Computed values

## trigonal Au7Pd2 (P-31m, #162)
r2SCAN meta-GGA results
density of electronic states at ε_F: 0.31 per eV per atom